Simulation summary

1. orthorhombic CoMo5Ta6 in Immm: DFT-r2SCAN shear modulus 99.2 GPa, Young's modulus 260 GPa, Poisson ratio 0.31, density 13.8 g/cm³, hydrostatic bulk modulus 232 GPa, universal anisotropy index 0.25
2. monoclinic Ag3Cl2Te2 in C2/m: r2SCAN+rVV10 wavelength (dip in reflectance) 550 nm, reflectance (dip in reflectance) 18 %
3. Rb2Bi2NpS6 in C2/m, 237Np Mössbauer spectrum: r2SCAN+rVV10 isomer shift against NpAl2 (Np) -5 mm/s
4. KNpO3 in Pnma: DFT-r2SCAN site moments (Np) 1.74 μB
5. Fr2RbH3 in I4/mmm: r2SCAN+rVV10 distance to the next valence band 0.09 eV
6. Hf5ZrIn6 in Immm: DFT-r2SCAN electrons per atom (filled shells, In 5p) 2.3, band centre from the Fermi level (filled shells, In 5p) -3.12 eV
7. monoclinic Ba3La2Te6Y in C2/m: r2SCAN+rVV10 elastic constant (C11) 76.6 GPa, elastic constant (C12) 22.9 GPa, elastic constant (C13) 36.9 GPa, elastic constant (C22) 76.8 GPa, elastic constant (C23) 36.9 GPa, elastic constant (C33) 67.4 GPa
8. rhombohedral Bi2Mg2Pd3 in R3m: DFT-r2SCAN interband ε2 (0.5 eV) 59, interband ε2 (0.75 eV) 22, interband ε2 (1 eV) 9.4, interband ε2 (1.25 eV) 10, interband ε2 (1.5 eV) 11, interband ε2 (2 eV) 16
9. La2AuIn8 in P4/mmm: DFT-r2SCAN nearest neighbours (Au–In) 2.87 Å, nearest neighbours (In–In) 3.12 Å, nearest neighbours (La–In) 3.31 Å
10. trigonal CdCl6DyIn in P-31c: r2SCAN+rVV10 field gradient Vzz (Cd) -0.141 ×10²¹ V/m², field gradient's asymmetry (Cd) 0.00, field gradient Vzz (In) -0.24 ×10²¹ V/m², field gradient's asymmetry (In) 0.00, quadrupole coupling size (In) 4.52 MHz, highest NQR line (In) 0.753 MHz
11. tetragonal AlMg3Sn4Sr2 in P-4m2: DFT-r2SCAN energy of formation -0.41 eV/atom
12. tetragonal Ag3La2ScSn4 in P-4m2: DFT-r2SCAN unscreened plasma energy of free electrons 2.52 eV, least unscreened plasma energy over polarisations 0.94 eV, lowest plasmon 12.18 eV, sunlight absorbed by an opaque piece 46 %, daylight through a 10 nm film 22 %, width of hyperbolic range 0.21 eV